Computed values

Q: What does r²SCAN+rVV10 give for SrAl2Cl8 (strontium tetrachloroaluminate) (P2/c, #13)?
A: The mean atomic volume is 27.2 Å³ per atom.

Task: estimate the r²SCAN+rVV10 with HSE06 band edges result for a native sulfur interstitial in Hg3CdS4 (Pmn2_1, #31) (in the growth that favours it most) (remark: further charges may be stable).
Answer: ΔHf (EF = E_VBM + Eg/2) 0.98 eV

Q: What does r2SCAN give for the (110) surface plane of Sc2Cr4Si5 (Ibam, #72) (Cr termination above Sc and, on the other side, Sc termination above 4 Si)?
A: The surface energy averaged over both terminations is 1.92 J m-2 and the isotropic part of the mean tensile surface stress is 0.2 N/m.

Q: What does HSE06 give for an interstitial hydrogen atom in GaAlSb2 (R3m, #160)?
A: The E(-/+) - E_VBM is 0.54 eV and the E_CBM - E(-/+) is 0.51 eV.

Q: What does r2SCAN give for AgO (silver(II) oxide) (P2_1/c, #14)?
A: The formation energy from the elements is -0.16 eV per atom.
Measurements on it find a formation enthalpy of -5.8 kcal/mol for Ag2O2, or -0.0629 eV/atom (298 K).

Q: What does r²SCAN+rVV10 with HSE06 band edges give for In on Cd's site in AgCd2InS4 (I-42m) (in the growth that favours it most)?
A: The defect formation energy of the +1 charge state for EF at the valence band edge is -0.78 eV and the defect formation energy of the 0 charge state for EF at the valence band edge is 0.96 eV.

Q: What does r²SCAN with HSE06 band edges give for a zinc monovacancy in Zn8Se7S (F-43m, #216) (site 16e at 0.62 0.62 0.62)?
A: The ZPL energy for electron capture by the -1 charge state is 1.47 eV, the reorganisation energy λ for electron capture by a centre of charge -1 is 0.39 eV, the average phonon energy for electron capture in charge state -1 is 19 meV, the S (Huang–Rhys, lower bound) for e⁻ capture at q = -1 is 20.6, the classical barrier height Eb for radiationless electron capture at defect charge -1 is 0.74 eV and the free-to-bound emission peak (radiative electron capture, initial q = -1) is 1.08 eV.

Task: estimate the r2SCAN result for the (010) surface plane of RbNaTiO3 (C2/c, #15) (Rb termination above O, from the bulk band edges).
Answer: E_vac − E_VBM 3.54 eV

Task: estimate the r²SCAN+rVV10 result for NaSbAt4 (C2/m, #12).
Answer: monolayer electron affinity 4.41 eV, monolayer thickness between outermost atomic centers 3.74 Å, strain ε of the layer when freed from the bulk 0.0 %, bulk layer spacing d 7.06 Å and minimum interlayer atom–atom distance 4.21 Å

Q: What does HSE06 give for a random mixed crystal of GaP1−xAsx (x = 0.375) (P6_3mc, #186)?
A: The theoretical band gap Eg is 1.87 eV.

Q: What does r²SCAN with HSE06 band edges give for F on O's site in Mg4Nb2O9 (P-3c1) (site 6f at 0.29 0 0.25)?
A: The emission FWHM at room temperature for hole capture in charge state 0 is 0.70 eV.

Task: estimate the r²SCAN with HSE06 band edges result for an interstitial lithium atom in Bi2(SeO3)3 (bismuth selenite) (P2_1/c, #14) (remark: further charges may be stable).
Answer: E(0/+) - E_VBM 3.21 eV and E_CBM - E(0/+) 1.57 eV